r²SCAN+rVV10 predicts that Cs2NaTlCl4 [P2/m] has an avg. Bader charge (Cs) of 0.85 e, an avg. Bader charge (Na) of 0.90 e, an avg. Bader charge (Tl) of 0.71 e and an avg. Bader charge (Cl) of -0.83 e. r²SCAN+rVV10 gives Cs3Tm2BiSe6 [No. 12] an avg. Bader charge (Cs) of 0.77 e, an avg. Bader charge (Tm) of 1.92 e, an avg. Bader charge (Bi) of 1.20 e and an avg. Bader charge (Se) of -1.23 e.